At the HSE06 with spin-orbit coupling where it matters, averaged at 300 K, over all directions level, BaCuSeF in P4/nmm, #129 shows an average effective mass of holes with the HSE06 hybrid functional of 0.92 m_e.
According to HSE06 with spin-orbit coupling where it matters, averaged at 300 K, over all directions, ZnSnSbP in Cc, #9 has an average effective mass of holes with the HSE06 hybrid functional of 0.22 m_e.
According to HSE06 with spin-orbit coupling where it matters, averaged at 300 K, over all directions, CuPt-ordered In0.5Ga0.5P has an average effective mass of holes with the HSE06 hybrid functional of 0.47 m_e.
According to HSE06 with spin-orbit coupling where it matters, averaged at 300 K, over all directions, ordered CuGaTe1.5S0.5 in C2, #5 has an average effective mass of holes with the HSE06 hybrid functional of 0.53 m_e.
According to HSE06 with spin-orbit coupling where it matters, averaged at 300 K, over all directions, Ag3SbTe3 in R-3, #148 has an average effective mass of holes with the HSE06 hybrid functional of 0.45 m_e.
According to HSE06 with spin-orbit coupling where it matters, averaged at 300 K, over all directions, BaCdSiSe4 in Ama2 has an average effective mass of holes with the HSE06 hybrid functional of 0.97 m_e.
At the HSE06 with spin-orbit coupling where it matters, averaged at 300 K, over all directions level, hexagonal InGaO3 in P63/mmc shows an average effective mass of holes with the HSE06 hybrid functional of 2.57 m_e.
At the HSE06 with spin-orbit coupling where it matters, averaged at 300 K, over all directions level, chalcopyrite BeSnAs2 shows an average effective mass of holes with the HSE06 hybrid functional of 0.32 m_e.
According to HSE06 with spin-orbit coupling where it matters, averaged at 300 K, over all directions, Cu2MgGeSe4 in I-42m, #121 has an average effective mass of holes with the HSE06 hybrid functional of 0.77 m_e.
According to HSE06 with spin-orbit coupling where it matters, averaged at 300 K, over all directions, hafnium zirconium nitride (Hf2ZrN4) in Cmcm, #63 has an average effective mass of holes with the HSE06 hybrid functional of 0.86 m_e.
According to HSE06 with spin-orbit coupling where it matters, averaged at 300 K, over all directions, CaP in P-62m has an average effective mass of holes with the HSE06 hybrid functional of 0.52 m_e.
According to HSE06 with spin-orbit coupling where it matters, averaged at 300 K, over all directions, Cu2ZnSiTe2Se2 in C2, #5 has an average effective mass of holes with the HSE06 hybrid functional of 0.50 m_e.
At the HSE06 with spin-orbit coupling where it matters, averaged at 300 K, over all directions level, CuGa2AsSe2 in I-4m2, #119 shows an average effective mass of holes with the HSE06 hybrid functional of 0.57 m_e.
At the HSE06 with spin-orbit coupling where it matters, averaged at 300 K, over all directions level, barium copper scandium sulfide (BaCuScS3) in Cmcm, #63 shows an average effective mass of holes with the HSE06 hybrid functional of 0.75 m_e.
At the HSE06 with spin-orbit coupling where it matters, averaged at 300 K, over all directions level, the Ba-Mg-Bi compound BaMg2Bi2 in P-3m1, #164 (carriers: holes) shows an average effective mass of holes with the HSE06 hybrid functional of 0.23 m_e.
According to HSE06 with spin-orbit coupling where it matters, averaged at 300 K, over all directions, barium beryllium nitride (BaBe2N2) in I4/mcm, #140 has an average effective mass of holes with the HSE06 hybrid functional of 2.18 m_e.
According to HSE06 with spin-orbit coupling where it matters, averaged at 300 K, over all directions, orthorhombic BaZn2As2 has an average effective mass of holes with the HSE06 hybrid functional of 0.35 m_e.
At the HSE06 with spin-orbit coupling where it matters, averaged at 300 K, over all directions level, rock-salt CaTe shows an average effective mass of holes with the HSE06 hybrid functional of 0.47 m_e.
According to HSE06 with spin-orbit coupling where it matters, averaged at 300 K, over all directions, stannite Cu2CdSiTe4 has an average effective mass of holes with the HSE06 hybrid functional of 0.43 m_e.
At the HSE06 with spin-orbit coupling where it matters, averaged at 300 K, over all directions level, spinel CdSc2Se4 shows an average effective mass of holes with the HSE06 hybrid functional of 0.64 m_e.
Measurements on CuAlS2 (I-42d) find a hole mass of 1.1 m_e (single crystal, heavy holes, topmost valence band V1, from exciton translation mass 1.0-1.3, exciton reflectivity analysis). At the HSE06 with spin-orbit coupling where it matters, averaged at 300 K, over all directions level, chalcopyrite CuAlS2 in I-42d shows an average effective mass of holes with the HSE06 hybrid functional of 1.27 m_e.
According to HSE06 with spin-orbit coupling where it matters, averaged at 300 K, over all directions, InSiSe3 in P-31m, #162 has an average effective mass of holes with the HSE06 hybrid functional of 0.93 m_e.
According to HSE06 with spin-orbit coupling where it matters, averaged at 300 K, over all directions, rock-salt BaS has an average effective mass of holes with the HSE06 hybrid functional of 0.95 m_e.